1. orthorhombic Nb3MoRu2 (space group No. 65): r2SCAN distance from Nb to its farthest first-shell neighbor 3.183 angstrom
2. orthorhombic NbPt2 (space group No. 71): r2SCAN distance from Nb to its farthest first-shell neighbor 2.859 angstrom